Calculated properties

## amorphous InGaZnO4 (cooled at 270 K/ps), O atom (bonded to 2 Ga and 1 Zn; 3.66 Å from the defect) at interstitial H (charge +1; as a hydroxyl; nearest metals Zn at 2.5 Å, Zn at 2.5 Å, In at 2.7 Å, Ga at 3.0 Å and Ga at 3.0 Å)
DFT (r2SCAN) results
remark: such values missed their lab check; a learned potential made the glass
oxygen-17 quadrupolar coupling C_Q: 5.12 MHz
asymmetry parameter η of the electric field gradient tensor: 0.78

## AsCl₃ adsorbed on α-cristobalite SiO₂(101) with 4.9 × 10¹⁴ single silanols per cm², molecularly adsorbed at 0.61 per nm²
r2SCAN+rVV10 results
substrate deformation energy E_def,sub: 0.15 eV
energy cost of distorting the adsorbate from its free geometry to its adsorbed geometry: 0.04 eV
interaction energy of adsorbate and substrate frozen in their adsorbed geometries: -0.75 eV
nonlocal vdW term of the adsorption energy: -0.26 eV
zero-point vibrational energy difference upon adsorption: 0.02 eV
top harmonic vibrational wavenumber of the adsorbate: 397 1/cm